First-principles data

Task: estimate the GGA-PBEsol result for PbTaS2 [P63/mmc] (r2SCAN structure).
Answer: mean Fermi velocity 8.67 ×10⁵ m/s